{"compound": "MgCu5S5Se", "space_group": "P3m1", "method": "r2SCAN", "ρ [g/cm^3]": 4.350, "⟨dNN⟩ [Å]": 2.265, "lattice parameter a [Å]": 3.737, "unit-cell parameter c [Å]": 18.35, "mean bond length between the Cu site and its 4 nearest neighbours [Å]": 2.274}
{"compound": "Pt3Ni5", "space_group": "I-4m2", "method": "r2SCAN", "ρ [g/cm^3]": 14.54, "⟨dNN⟩ [Å]": 2.567, "lattice parameter a [Å]": 3.670, "unit-cell parameter c [Å]": 14.90, "mean bond length between the Ni site and its 12 nearest neighbours [Å]": 2.601}
{"compound": "Cd2SiGeO6", "space_group": "R-3", "system": "R-3 order with 0% unlike pairs", "method": "HSE06", "ρ [g/cm^3]": 6.437, "⟨dNN⟩ [Å]": 1.908, "lattice parameter a [Å]": 4.992, "unit-cell parameter c [Å]": 30.23}
{"compound": "GeO5PbTi", "space_group": "C2/c", "method": "HSE06", "ρ [g/cm^3]": 6.504, "⟨dNN⟩ [Å]": 1.870, "lattice parameter a [Å]": 6.891, "lattice parameter b [Å]": 9.118, "unit-cell parameter c [Å]": 7.266, "cell angle beta (conventional cell) [degrees]": 114.2}
{"compound": "AgCd2Cu3S8Si2", "space_group": "C2", "method": "HSE06", "ρ [g/cm^3]": 4.313, "⟨dNN⟩ [Å]": 2.249, "lattice parameter a [Å]": 7.793, "lattice parameter b [Å]": 10.59, "unit-cell parameter c [Å]": 7.801, "cell angle beta (conventional cell) [degrees]": 90.01}
{"compound": "Co2AgRu4", "space_group": "Imm2", "method": "PBEsol", "ρ [g/cm^3]": 11.51, "⟨dNN⟩ [Å]": 2.556, "lattice parameter a [Å]": 2.655, "lattice parameter b [Å]": 3.651, "unit-cell parameter c [Å]": 18.75, "mean bond length between the Co site and its 12 nearest neighbours [Å]": 2.628}
{"compound": "Al3Ga3P4Sb2", "space_group": "P3m1", "method": "HSE06", "ρ [g/cm^3]": 3.925, "⟨dNN⟩ [Å]": 2.412, "lattice parameter a [Å]": 4.027, "unit-cell parameter c [Å]": 19.81, "mean bond length between the Sb site and its 4 nearest neighbours [Å]": 2.581}
{"compound": "Hg2Pb4SeTe5", "space_group": "Cm", "method": "r2SCAN", "ρ [g/cm^3]": 7.066, "⟨dNN⟩ [Å]": 2.879, "lattice parameter a [Å]": 15.86, "lattice parameter b [Å]": 4.526, "unit-cell parameter c [Å]": 12.90, "cell angle beta (conventional cell) [degrees]": 98.75}
{"compound": "CoPd5Pt6", "space_group": "Cmmm", "method": "PBEsol", "ρ [g/cm^3]": 16.84, "⟨dNN⟩ [Å]": 2.697, "lattice parameter a [Å]": 3.850, "lattice parameter b [Å]": 11.61, "unit-cell parameter c [Å]": 7.774, "mean bond length between the Pd site and its 12 nearest neighbours [Å]": 2.743}
{"compound": "AlCu3La2Sn4", "space_group": "P-4m2", "method": "PBEsol", "ρ [g/cm^3]": 7.497, "⟨dNN⟩ [Å]": 2.740, "lattice parameter a [Å]": 4.435, "unit-cell parameter c [Å]": 10.93, "mean first-shell distance at the Cu site [Å]": 2.635}
{"compound": "AgCo3Sn3", "space_group": "Cm", "method": "PBEsol", "ρ [g/cm^3]": 9.205, "⟨dNN⟩ [Å]": 2.498, "lattice parameter a [Å]": 11.88, "lattice parameter b [Å]": 4.048, "unit-cell parameter c [Å]": 5.093, "cell angle beta (conventional cell) [degrees]": 109.3}
{"compound": "NaSbO2", "space_group": "C2/c", "method": "PBEsol", "ρ [g/cm^3]": 4.859, "⟨dNN⟩ [Å]": 2.072, "lattice parameter a [Å]": 7.457, "lattice parameter b [Å]": 7.420, "unit-cell parameter c [Å]": 5.574, "cell angle beta (conventional cell) [degrees]": 128.4}
{"compound": "AuCl3Mg", "space_group": "R-3", "method": "HSE06", "ρ [g/cm^3]": 4.410, "⟨dNN⟩ [Å]": 2.485, "lattice parameter a [Å]": 6.564, "unit-cell parameter c [Å]": 19.84, "mean bond length between the Au site and its 3 nearest neighbours [Å]": 2.477}
{"compound": "Ga5Al2N5Sb2", "space_group": "R3m", "method": "r2SCAN", "ρ [g/cm^3]": 5.456, "⟨dNN⟩ [Å]": 2.034, "lattice parameter a [Å]": 3.149, "unit-cell parameter c [Å]": 76.16, "mean bond length between the N site and its 4 nearest neighbours [Å]": 1.936}
{"compound": "AlFe14Pb", "space_group": "Cmmm", "method": "PBEsol", "ρ [g/cm^3]": 8.932, "⟨dNN⟩ [Å]": 2.429, "lattice parameter a [Å]": 5.883, "lattice parameter b [Å]": 8.034, "unit-cell parameter c [Å]": 7.993, "mean bond length between the Pb site and its 8 nearest neighbours [Å]": 2.548}
{"compound": "HfZrAg8", "space_group": "C2/m", "method": "PBEsol", "ρ [g/cm^3]": 10.78, "⟨dNN⟩ [Å]": 2.856, "lattice parameter a [Å]": 5.070, "lattice parameter b [Å]": 14.47, "unit-cell parameter c [Å]": 5.071, "cell angle beta (conventional cell) [degrees]": 110.2}
{"compound": "Al6Pd", "space_group": "P4/mmm", "method": "r2SCAN", "ρ [g/cm^3]": 3.819, "⟨dNN⟩ [Å]": 2.632, "lattice parameter a [Å]": 4.058, "unit-cell parameter c [Å]": 7.086, "mean first-shell distance at the Al site [Å]": 2.781}
{"compound": "Sb4Te3", "space_group": "R-3m", "method": "r²SCAN+rVV10", "ρ [g/cm^3]": 6.403, "⟨dNN⟩ [Å]": 3.010, "lattice parameter a [Å]": 4.314, "unit-cell parameter c [Å]": 41.98, "mean first-shell distance at the Te site [Å]": 3.091, "experiment": "a = 4.26, c = 41.55 Å (laitakarite type)"}
{"compound": "Ca2Co3Ge2P2Pd", "space_group": "C2", "method": "r2SCAN", "ρ [g/cm^3]": 6.012, "⟨dNN⟩ [Å]": 2.406, "lattice parameter a [Å]": 5.660, "lattice parameter b [Å]": 9.837, "unit-cell parameter c [Å]": 5.661, "cell angle beta (conventional cell) [degrees]": 90.47}
{"compound": "CoPb8Pt", "space_group": "C222", "method": "r2SCAN", "ρ [g/cm^3]": 11.84, "⟨dNN⟩ [Å]": 2.812, "lattice parameter a [Å]": 6.669, "lattice parameter b [Å]": 12.27, "unit-cell parameter c [Å]": 6.554, "mean bond length between the Pb site and its 2 nearest neighbours [Å]": 2.859}
{"compound": "Al3As3Ga5N5", "space_group": "Pm", "method": "r2SCAN", "ρ [g/cm^3]": 4.881, "⟨dNN⟩ [Å]": 1.943, "lattice parameter a [Å]": 7.225, "lattice parameter b [Å]": 3.446, "unit-cell parameter c [Å]": 9.900, "cell angle beta (conventional cell) [degrees]": 91.61}
{"compound": "HfP2Sc", "space_group": "P4/mmm", "method": "r2SCAN", "ρ [g/cm^3]": 6.528, "⟨dNN⟩ [Å]": 2.620, "lattice parameter a [Å]": 3.722, "unit-cell parameter c [Å]": 5.240, "mean bond length between the Hf site and its 6 nearest neighbours [Å]": 2.628}
{"compound": "CdSnAsP", "space_group": "P1", "method": "r2SCAN", "ρ [g/cm^3]": 5.207, "⟨dNN⟩ [Å]": 2.570, "lattice parameter a [Å]": 7.417, "lattice parameter b [Å]": 7.419, "unit-cell parameter c [Å]": 8.362}
{"compound": "Mg3Te4Y", "space_group": "Cmmm", "method": "PBEsol", "ρ [g/cm^3]": 5.194, "⟨dNN⟩ [Å]": 2.966, "lattice parameter a [Å]": 8.595, "lattice parameter b [Å]": 12.01, "unit-cell parameter c [Å]": 4.164, "mean bond length between the Mg site and its 6 nearest neighbours [Å]": 2.977}
{"compound": "Ba3Mn2O6Sr", "space_group": "C2", "method": "r2SCAN", "ρ [g/cm^3]": 5.862, "⟨dNN⟩ [Å]": 2.195, "lattice parameter a [Å]": 5.524, "lattice parameter b [Å]": 13.11, "unit-cell parameter c [Å]": 5.523, "cell angle beta (conventional cell) [degrees]": 92.59}
{"compound": "NbPt2Se6", "space_group": "C2/m", "method": "r²SCAN+D3(BJ)", "ρ [g/cm^3]": 7.859, "⟨dNN⟩ [Å]": 2.529, "lattice parameter a [Å]": 13.27, "lattice parameter b [Å]": 3.667, "unit-cell parameter c [Å]": 8.613, "cell angle beta (conventional cell) [degrees]": 105.3}
{"compound": "FrKCuAuTe2", "space_group": "P3m1", "method": "r2SCAN", "ρ [g/cm^3]": 6.428, "⟨dNN⟩ [Å]": 3.048, "lattice parameter a [Å]": 4.631, "unit-cell parameter c [Å]": 10.82, "mean bond length between the Cu site and its 3 nearest neighbours [Å]": 2.673}
{"compound": "potassium thioarsenate", "space_group": "I-42m", "method": "r2SCAN", "ρ [g/cm^3]": 1.880, "⟨dNN⟩ [Å]": 2.540, "lattice parameter a [Å]": 6.921, "unit-cell parameter c [Å]": 11.81, "mean bond length between the K site and its 4 nearest neighbours [Å]": 3.156}
{"compound": "GaBSb2", "space_group": "Aem2", "method": "r²SCAN+rVV10", "ρ [g/cm^3]": 6.300, "⟨dNN⟩ [Å]": 2.368, "lattice parameter a [Å]": 9.843, "lattice parameter b [Å]": 5.384, "unit-cell parameter c [Å]": 6.447, "mean first-shell distance at the Sb site [Å]": 2.291}
{"compound": "SrTa2Sb2O11", "space_group": "Cm", "method": "HSE06", "ρ [g/cm^3]": 5.821, "⟨dNN⟩ [Å]": 1.908, "lattice parameter a [Å]": 9.347, "lattice parameter b [Å]": 5.863, "unit-cell parameter c [Å]": 9.372, "cell angle beta (conventional cell) [degrees]": 105.1}
{"compound": "AuMn", "space_group": "Pm-3m", "method": "PBEsol", "remark": "doubtful: the cell's symmetry or starting geometry may have kept it from a lower structure", "ρ [g/cm^3]": 13.55, "⟨dNN⟩ [Å]": 2.717, "lattice parameter a [Å]": 3.137, "mean bond length between the Au site and its 12 nearest neighbours [Å]": 2.857, "experiment": "a = 3.255 Å (β, CsCl type)"}
{"compound": "BiPt8Sc2", "space_group": "P4/mmm", "method": "r2SCAN", "ρ [g/cm^3]": 16.27, "⟨dNN⟩ [Å]": 2.805, "lattice parameter a [Å]": 3.993, "unit-cell parameter c [Å]": 11.90, "mean bond length between the Bi site and its 8 nearest neighbours [Å]": 2.821}